When BaCuGeO (space group I4/mmm) is calculated with r2SCAN+rVV10, the V/N is 18 A^3/atom.